Computed values

With r2SCAN on HSE06 geometries, we obtain for V_Ge in zinc-blende Si0.5Ge0.5 (an ordered alloy, charge -1, spin 1/2, about Cs symmetry, nucleus: Ge with 4 Si at 2.40 to 2.46 Å, 2.46 Å from the atom with the most spin) (remark: a lower, rearranged state exists; the state is in doubt; the ground state is unsure; the isotropic part lacks core polarization) an a_iso(⁷³Ge) of -20.5 MHz and a uniaxial part (A∥ − A_iso)/2 of the Ge-73 hyperfine tensor of -2.60 MHz. Calculations on V_O in rutile GeO2 (P42/mnm, tetragonal) (charge +1, spin 1/2, about C2v symmetry, nucleus: Ge with 6 O at 1.87 to 1.91 Å, 3.42 Å from the atom with the most spin, mean of 4 alike) with HSE (remark: this charge is never the stable one; the isotropic part lacks core polarization) yield an a_iso(⁷³Ge) of -10.6 MHz and a uniaxial part (A∥ − A_iso)/2 of the Ge-73 hyperfine tensor of -0.27 MHz. With PBEsol on HSE06 geometries, we obtain for the V_Ge-V_Ge associate in Ge (at the measured lattice, charge -1, spin 1/2, about Cs symmetry, nucleus: Ge with 3 Ge at 2.47 to 2.54 Å, 4.49 Å from the atom with the most spin, mean of 2 alike) (remark: this charge is never the stable one; another electronic state than HSE06's; may be spin-contaminated; the isotropic part lacks core polarization) an a_iso(⁷³Ge) of -61.2 MHz and a uniaxial part (A∥ − A_iso)/2 of the Ge-73 hyperfine tensor of -2.61 MHz.